Computed values

According to BEEF-vdW, a two-dimensional crystal of InGa<sub>5</sub>Te<sub>4</sub>S<sub>2</sub> (Cm, no. 8) (2L) (remark: doubtful) has an electron affinity of 4.26 eV.

At the BEEF-vdW level, Na substituting for Zr (8-fold site) in ZrNiCuAl (P-6m2) (1 in 8) shows a density of states within about 0.4 eV of the Fermi level of 0.601 states/eV per atom.

According to r2SCAN+D3(BJ), a Ru<sub>Zn</sub> center in kesterite Cu<sub>2</sub>ZnSnS<sub>4</sub> (1/5 substitution) has a net spin moment of the cell of 2 μB and a largest spin moment on one atom of 1.166 μB.

According to r2SCAN meta-GGA, a C<sub>P</sub> center in enargite-type Cu<sub>3</sub>PSe<sub>4</sub> (1/4 substitution) has a lattice constant a of 7.574 Å, a lattice constant b of 6.611 Å, a lattice constant c of 6.332 Å, a mean distance from the doped site to its 4 nearest neighbours of 2.033 Å and a change in volume per atom of -2.870 %.

According to DFT (PBEsol), a neutral Ti vacancy (site 2 of 4) in Ti6InBi (Amm2) (32-atom cell) has a density of states within about 0.4 eV of the Fermi level of 1.296 states/eV per atom.

At the optB86b-vdW level, Pt substituting for Si in stannite Cu2HgSiTe4 (I-42m) (1 in 5) (remark: doubtful: it includes the strain energy of another functional's geometry) shows a substitution energy of 0.48 eV.

At the r2SCAN+rVV10 level, a two-dimensional crystal of NbS<sub>2</sub> (P-6m2, no. 187) (3L) shows a density of states within about 0.2 eV of the Fermi level of 0.895 states/eV per atom.

At the HSE06 hybrid DFT level, B<sub>3</sub>P<sub>2</sub>As (11-20) (P3m1, no. 156) (slab thickness = 8.1 Å) shows a computed band gap of 1.31 eV.

At the r2SCAN meta-GGA level, La<sub>2</sub>CoPtGe<sub>4</sub> (Amm2, no. 38) shows a lattice constant a of 4.338 Å, a lattice constant b of 4.359 Å, a lattice constant c of 17.05 Å, a density of 8.470 g/cm³, a mean distance to the nearest neighbour of 2.604 Å and a shortest distance between two atoms of 2.315 Å.

According to DFT (PBEsol), AgCu (100) (P4/nmm, no. 129) (slab thickness = 8.5 Å) has a work function of 4.40 eV.

At the PET-MAD-S 1.6 (machine-learned potential) level, a neutral v<sub>P</sub> center (site 3 of 4) in In<sub>7</sub>P<sub>4</sub>Sb<sub>3</sub> (P1, no. 1) (28-atom supercell, referenced to the pure elements) shows a formation energy of 2.41 eV.

At the HSE12 level, CsAu<sub>2</sub>P (010) (Cmcm, no. 63) (slab thickness = 14.4 Å) shows a computed band gap of 1.87 eV.

At the r2SCAN meta-GGA level, a P<sub>O</sub> center (3-fold site) in Sr<sub>2</sub>InSbO<sub>6</sub> (C2/m, no. 12) (1/18 substitution) shows a lattice constant a of 10.15 Å, a lattice constant b of 5.767 Å, a lattice constant c of 5.848 Å, a mean distance from the doped site to its 2 nearest neighbours of 2.417 Å and a change in volume per atom of 5.228 %.

According to DFT-LDA, CoIrSb<sub>2</sub>O<sub>8</sub> (P-1, no. 2) (remark: doubtful: it includes the strain energy of another functional's geometry) has a formation energy of -1.29 eV/atom.

According to HSE06 hybrid DFT, LaCrS<sub>3</sub> (010) (Pnma, no. 62) (slab thickness = 5.7 Å) has a largest spin moment on one atom of 2.955 μB.

At the rVV10 level, a neutral S antisite on the Re site (next to 6 S) in MoReS₃Se (Cm) (supercell of 24 atoms) shows a density of states within about 0.4 eV of the Fermi level of 0.381 states/eV per atom.

According to HSE06 hybrid DFT, LaTaN<sub>2</sub>O (Fmmm, no. 69) has a median energy of the optical transitions of 6.091 eV.

At the DFT (PBEsol) level, Nb2Ru3Al (P4/mmm) shows a computed band gap of 0.00 eV.

At the DD-PBE0 level, a Pt<sub>W</sub> center in scheelite-type SrWO<sub>4</sub> (Pt doping level: 10%) shows a computed widest gap near the Fermi level of 3.903 eV and a computed gap between filled and empty levels of 3.903 eV.

At the N12 level, a neutral Ge<sub>i</sub> center in La<sub>3</sub>AgAl<sub>3</sub>Ge<sub>2</sub> (P31m, no. 157) (27-atom supercell, referenced to the pure elements) (remark: doubtful: it includes the strain energy of another functional's geometry) shows a formation energy of 0.40 eV.

According to r2SCAN meta-GGA, a neutral Mo vacancy in MoSn2 (I4/mcm) (24-atom cell) has a density of states within about 0.4 eV of the Fermi level of 0.554 states/eV per atom.

According to PET-OMAD-S (machine-learned potential), Pd8Ag (I4/mmm) (remark: without LO-TO splitting) has a highest zone-center phonon frequency of 199 cm-1.

At the HSE06 hybrid DFT level, BaBePH (11-20) (P3m1, no. 156) (slab thickness = 17.9 Å) shows a computed band gap of 2.15 eV.

At the r2SCAN+SOC level, Ga3AlN3As (Pm) shows a density of states within about 0.4 eV of the Fermi level of 0.040 states/eV per atom.

At the r2SCAN+D3(BJ) level, a two-dimensional crystal of Hf<sub>3</sub>ZrSe<sub>6</sub>Te<sub>2</sub> (Cm, no. 8) (thickness 1 layer) shows an ionization energy of 5.25 eV.

At the r2SCAN meta-GGA level, Ti<sub>4</sub>CO<sub>5</sub> (100) (C2/m, no. 12) (slab thickness = 12.2 Å) shows a mean distance to the nearest neighbour of 1.971 Å, a distance between the film's outermost nuclei of 10.11 Å and a shortest distance between two atoms of 1.902 Å.

According to HSE06 hybrid DFT, LaYMg<sub>6</sub> (P4/mmm, no. 123) has a formation energy of -0.14 eV/atom.

At the r2SCAN+rVV10 level, Ca<sub>2</sub>Mn<sub>3</sub>ReO<sub>16</sub> (Cm, no. 8) shows a volume of 14.4 Å³/atom.

According to r2SCAN+rVV10, WFe<sub>2</sub>Ni (100) (I-4m2, no. 119) (slab thickness = 3.6 Å) has a work function of 4.58 eV.

At the AM05 level, CuNiV<sub>2</sub>O<sub>7</sub> (Cc, no. 9) (remark: doubtful: the run may have ended in a false, metastable or unconverged electronic or spin state) shows a largest spin moment on one atom of 1.449 μB.

According to r2SCAN meta-GGA, Sc<sub>2</sub>Nb<sub>2</sub>Fe<sub>2</sub>Si<sub>3</sub>Ge (Cm, no. 8) has a formation energy of -0.52 eV/atom.

According to EAM (force field), TaW<sub>2</sub>Mo<sub>8</sub> (C2/m, no. 12) has a volume of 15.9 Å³/atom.